First-principles data

Calculations on Mg15ZnO16 in P4/mmm with r2SCAN meta-GGA yield a shear modulus G of 130 GPa, an elastic modulus (E) of 310 GPa, a Poisson's ratio ν of 0.19, a density of 3.82 g/cm3, a bulk modulus of elasticity of 168 GPa and an A^U of 0.19.

Calculations on tetragonal SnPd₆Y in P4/mmm, No. 123 with r2SCAN meta-GGA yield a shear modulus G of 59.8 GPa, an elastic modulus (E) of 158 GPa, a Poisson's ratio ν of 0.32, a density of 10.6 g/cm3, a bulk modulus of elasticity of 151 GPa and an A^U of 0.35.

With r2SCAN meta-GGA, we obtain for ScNi9Sb2 in P4/mmm a shear modulus G of 83.2 GPa, an elastic modulus (E) of 216 GPa, a Poisson's ratio ν of 0.30, a density of 9.05 g/cm3, a bulk modulus of elasticity of 180 GPa and an A^U of 0.22.

Calculations on Cs2SnS3 in C2/m with r2SCAN+rVV10 yield a shear modulus G of 5.5 GPa, an elastic modulus (E) of 15.0 GPa, a Poisson's ratio ν of 0.36, a density of 3.73 g/cm3, a bulk modulus of elasticity of 16.7 GPa and an A^U of 8.2.

Calculations on MoNiIr2 in Pmmn with r2SCAN meta-GGA yield a shear modulus G of 137 GPa, an elastic modulus (E) of 360 GPa, a Poisson's ratio ν of 0.31, a density of 16.5 g/cm3, a bulk modulus of elasticity of 323 GPa and an A^U of 0.15.

Calculations on monoclinic Pd₄ScSb in C2/m, No. 12 with r2SCAN meta-GGA yield a shear modulus G of 31.5 GPa, an elastic modulus (E) of 88.2 GPa, a Poisson's ratio ν of 0.40, a density of 9.91 g/cm3, a bulk modulus of elasticity of 147 GPa and an A^U of 4.6.

With r2SCAN meta-GGA, we obtain for orthorhombic CoMn₅Ti₆ in Immm, No. 71 a shear modulus G of 65.8 GPa, an elastic modulus (E) of 160 GPa, a Poisson's ratio ν of 0.22, a density of 6.38 g/cm3, a bulk modulus of elasticity of 94.3 GPa and an A^U of 0.21.

Calculations on tetragonal MgLaCa₂ in I4/mmm, No. 139 with r2SCAN meta-GGA yield a shear modulus G of 16.1 GPa, an elastic modulus (E) of 39.4 GPa, a Poisson's ratio ν of 0.23, a density of 2.73 g/cm3, a bulk modulus of elasticity of 23.9 GPa and an A^U of 1.2.

With r2SCAN+U, we obtain for monoclinic ScCo₃Ca₆O₁₂ in C2, No. 5 a shear modulus G of 77.7 GPa, an elastic modulus (E) of 197 GPa, a Poisson's ratio ν of 0.27, a density of 4.35 g/cm3, a bulk modulus of elasticity of 142 GPa and an A^U of 0.31.

With r2SCAN meta-GGA, we obtain for orthorhombic Sn₄PtPdBa₂ in Amm2, No. 38 a shear modulus G of 19.8 GPa, an elastic modulus (E) of 53.1 GPa, a Poisson's ratio ν of 0.34, a density of 7.88 g/cm3, a bulk modulus of elasticity of 53.4 GPa and an A^U of 2.1.

Calculations on La6CrSn2S14 in P1 with r2SCAN meta-GGA yield a shear modulus G of 27.7 GPa, an elastic modulus (E) of 71.7 GPa, a Poisson's ratio ν of 0.29, a density of 4.64 g/cm3, a bulk modulus of elasticity of 57.7 GPa and an A^U of 0.70.

Calculations on tetragonal Au₉AgPd₂ in P4/mmm, No. 123 with r2SCAN meta-GGA yield a shear modulus G of 23.5 GPa, an elastic modulus (E) of 66.9 GPa, a Poisson's ratio ν of 0.43, a density of 17 g/cm3, a bulk modulus of elasticity of 152 GPa and an A^U of 1.0.